First-principles data

Formula & Space group & System & Theory & Result \\
\hline
Br12 Cs5 Sb2 & C2/m & - & r²SCAN+rVV10 & NN Sb–Br separation 2.69 angstrom; NN Cs–Br separation 3.55 angstrom \\
Sc$_{6}$NiRh intermetallic & I4/mmm & - & DFT-r2SCAN & ⟨q$_{Bader}$⟩(Sc) 0.74 e; ⟨q$_{Bader}$⟩(Ni) -1.91 e; ⟨q$_{Bader}$⟩(Rh) -2.51 e \\
C$_{32}$H$_{28}$N$_{10}$O$_{4}$S$_{2}$ & P$\bar{1}$ & - & r²SCAN+rVV10 & ⟨q$_{Bader}$⟩(C) 0.24 e; ⟨q$_{Bader}$⟩(H) 0.17 e; ⟨q$_{Bader}$⟩(O) -1.38 e; ⟨q$_{Bader}$⟩(N) -1.33 e; ⟨q$_{Bader}$⟩(S) 3.15 e \\
monazite-type CaSeO$_{4}$ & P2$_{1}$/c & - & DFT-r2SCAN & 11 component of the elastic stiffness tensor in Voigt notation 124 GPa; 12 component of the elastic stiffness tensor in Voigt notation 33.1 GPa; 13 component of the elastic stiffness tensor in Voigt notation 47.7 GPa; 22 component of the elastic stiffness tensor in Voigt notation 118 GPa; 23 component of the elastic stiffness tensor in Voigt notation 54.8 GPa; 33 component of the elastic stiffness tensor in Voigt notation 116 GPa \\
potassium sodium calcium chloride (K$_{2}$NaCaCl$_{5}$) & Cmc2$_{1}$ & - & r²SCAN+rVV10 & abs(C$_{Q}$) for Ca 1.53 MHz; highest ν$_{NQR}$(Ca) 0.309 MHz \\
rubidium plutonium oxide (Rb$_{2}$Pu$_{2}$O$_{7}$) & Imma & - & DFT-r2SCAN & magnetization M 0.27 μ_B/atom \\
Ta$_{6}$W$_{2}$Mo intermetallic & C2/m & - & DFT-r2SCAN & bare plasma frequency ω$_{pl}$ 6.19 eV; root mean square (RMS) electron velocity on the Fermi surface 5.47 ×10⁵ m/s; interconnect figure of merit ρλ 7.48 ×10⁻¹⁶ Ω m²; ω$_{p}$,min 5.30 eV; ħω_p (max) 7.26 eV; product of resistivity and electron mean free path along the most favourable axis 5.31 ×10⁻¹⁶ Ω m² \\
Hf$_{2}$TaCo$_{2}$ intermetallic & Immm & - & DFT-r2SCAN & bare plasma frequency ω$_{pl}$ 3.82 eV; root mean square (RMS) electron velocity on the Fermi surface 3.22 ×10⁵ m/s; interconnect figure of merit ρλ 11.6 ×10⁻¹⁶ Ω m²; ω$_{p}$,min 3.73 eV; ħω_p (max) 3.99 eV; product of resistivity and electron mean free path along the most favourable axis 11.0 ×10⁻¹⁶ Ω m² \\
erbium osmium silicide (ErOs$_{2}$Si$_{2}$) & I4/mmm & - & DFT-r2SCAN & ⟨q$_{Bader}$⟩(Er) 1.74 e; ⟨q$_{Bader}$⟩(Os) -1.58 e; ⟨q$_{Bader}$⟩(Si) 0.71 e \\
strontium plutonium oxide (Sr$_{5}$Pu$_{5}$O$_{18}$) & P$\bar{1}$ & - & r²SCAN+U & NN Pu–O separation 1.96 angstrom; NN Sr–O separation 2.41 angstrom \\
silver manganese iridium chloride (AgMnIrCl$_{6}$) & P$\bar{3}$1c & 193Ir Mössbauer spectrum & DFT-r2SCAN & δ(Ir) relative to metallic Ir -2.06 mm/s \\
TiCoPtGa & F-43m & - & DFT-r2SCAN & logarithmic volume derivative of the magnetic moment 0.15; bulk modulus (K) 189 GPa \\